{"formula": "Mg₂SnGeP₄", "sg": "I4̄, tetragonal", "xc": "hybrid DFT (HSE06)", "volume [Å³/atom]": 23.5}
{"formula": "Y₇Co₆Al₅", "sg": "C2/m, monoclinic", "xc": "DFT (r2SCAN)", "formation energy [eV/atom]": -0.32}
{"formula": "Sr₂CaAlO₄F", "sg": "Ima2, orthorhombic", "case": "(101) slab", "xc": "DFT (r2SCAN)", "remark": "may be polar", "surface energy [J/m2]": 1.60}
{"formula": "InTi₄N₅", "sg": "C2/m, monoclinic", "case": "neutral V_In defect", "xc": "DFT (r2SCAN)", "change of the net moment by a vacancy [μB]": 0.00}
{"formula": "Ni₃Ta₇O₂₀", "sg": "Cmm2, orthorhombic", "case": "neutral V_O defect", "xc": "DFT (r2SCAN)", "change of the net moment by a vacancy [μB]": -2.06}
{"formula": "NiTi₁₇N₁₈", "sg": "P4/mmm, tetragonal", "xc": "DFT (r2SCAN)", "largest atomic moment [μB]": 1.40, "magnetisation [T]": 0.00, "size of the spin polarisation at Fermi level [%]": 0.00}
{"formula": "RaBe₂As₂", "sg": "P3̄m1, trigonal", "xc": "hybrid DFT (HSE06)", "calculated least direct gap [eV]": 0.75, "calculated band gap with spin-orbit coupling [eV]": 0.51}
{"formula": "Zr₅TaN₆", "sg": "C2/m, monoclinic", "xc": "DFT (r2SCAN)", "bulk modulus [GPa]": 277}
{"formula": "Ni₂Ir₁₁HgSn₁₂Bi₂", "sg": "R3̄m, rhombohedral", "xc": "DFT (r2SCAN)", "formation energy [eV/atom]": -0.20}
{"formula": "chalcopyrite-type BeSiP₂", "case": "pair: Be Si", "xc": "PET-MAD, in a cluster expansion on structures that the potential relaxed and DFT didn't", "disordering temperature by a learned potential's cluster expansion [K]": 1700, "temperature of full disorder by a learned potential's cluster expansion [K]": 1760, "share of antisites at 1000 K by a learned potential's cluster expansion [%]": 0.0, "ordering energy by a learned potential's cluster expansion [meV per atom]": 96}
{"formula": "BaAl₄", "sg": "I4/mmm, tetragonal", "case": "(112) slab", "xc": "DFT (r2SCAN)", "surface energy [J/m2]": 0.78}
{"formula": "Th3Pd3Sb4", "sg": "I-43d", "case": "elements: metals", "xc": "DFT (r2SCAN)", "energy of the cheapest swap of two unlike atoms [eV]": 5.98}
{"formula": "iridium", "sg": "C2/m, monoclinic", "xc": "DFT (r2SCAN)", "formation energy [eV/atom]": 0.08}
{"formula": "TlO(NO₃)", "sg": "Aem2, orthorhombic", "xc": "hybrid DFT (HSE06)", "calculated least direct gap [eV]": 1.47, "calculated band gap with spin-orbit coupling [eV]": 1.37}
{"formula": "HgBe₃Te₄", "sg": "P4̄m2, tetragonal", "xc": "r2SCAN+rVV10", "shear modulus [GPa]": 30, "Young's modulus [GPa]": 77}
{"formula": "CuVMo₃S₈", "sg": "R3m, rhombohedral", "xc": "DFT (r2SCAN)", "density [g/cm³]": 4.79, "energy above competing phases [meV/atom]": 104, "cohesive energy [eV/atom]": 4.63}